DFT results

| Crystal | Space group | System | Method | Result |
|---|---|---|---|---|
| La2ZnAg7 | Amm2, no. 38 | - | SOGGA | E_f -0.11 eV/atom |
| NiAs-type titanium(II) selenide | - | Nb at the Ti position (NbTi), 1/18 substitution | HSE06 | substitutional energy 0.89 eV |
| Ag2Cu7 | Immm | - | r2SCAN | lattice parameter a 2.716 angstrom; b 3.310 angstrom; cell parameter along the c axis 25.68 angstrom; volumetric mass density 9.504 g/cm3; ⟨dNN⟩ 2.532 angstrom; minimum interatomic distance 2.484 angstrom |
| Sn3Ge4Si5 | Pm | - | HSE06 | near-Fermi-level density of states (DOS, window half-width ≈ 0.4 eV) 0.018 states/eV per atom |
| AgNi3In | C2/m, no. 12 | - | LDA | near-Fermi-level density of states (DOS, window half-width ≈ 0.4 eV) 1.010 states/eV per atom; maximum spin magnetic moment on a single atom 0.001 μB |
| CaPtCuGa2(100) surface | P4/nmm, no. 129 | slab thickness = 8.5 Å | SG4 | workfunction 3.86 eV |
| SnSiO4 | Cmmm | Ge substituting for Si, 1 in 4 | GW (G0W0@r2SCAN) | theoretical widest DOS gap near the Fermi level EF 4.246 eV; theoretical highest occupied to lowest unoccupied eigenvalue gap 4.246 eV |
| Ti3Mo2Pt | P4/mmm, no. 123 | - | HISS | near-Fermi-level density of states (DOS, window half-width ≈ 0.2 eV) 0.771 states/eV per atom |